Calculated properties

1. decomposition of surface-bound CH3CH2OH to surface-bound CH2CH2OH and H on Mo(110) with 10.7 coadsorbed F atoms per nm², 1.12 nm² cell: r2SCAN+rVV10//rev-vdW-DF2 (remark: the same calculation in rev-vdW-DF2 missed its lab check on clean surfaces' barriers; the layer has a lower arrangement that the search missed; the layer rearranges into a higher form than its reference, and a lower one may exist) forward activation barrier from the adsorbed reactant 0.88 eV, reverse reaction barrier with respect to separately adsorbed products 1.00 eV, change in transition-state energy from the clean surface, with both energies relative to the gas 0.01 eV
2. cubic intermetallic Al2Ca [Fd-3m], Al-on-Ca antisite (Al_Ca): r2SCAN ΔV_rel, 192-site supercell -11.9 Å3, minimum interatomic distance between the defect atom and Al 3.28 Å, Bader charge of the Al defect atom 0.03 e